DFT results

r2SCAN gives Y4Pd3Ag in Pmm2 a L* (CIELAB colour) of 77, a CIELAB a* of -1, a b* of 9 and a C*ab of 9.
r2SCAN gives Ni5AlSb in P4/mmm a L* (CIELAB colour) of 84, a CIELAB a* of -1, a b* of 9 and a C*ab of 9.
r2SCAN predicts that MgPdP in P-62m has a L* (CIELAB colour) of 61, a CIELAB a* of -8, a b* of -12 and a C*ab of 15.
r2SCAN predicts that Sc4CBi2N in P-3m1 has a L* (CIELAB colour) of 77, a CIELAB a* of 4, a b* of 4 and a C*ab of 6.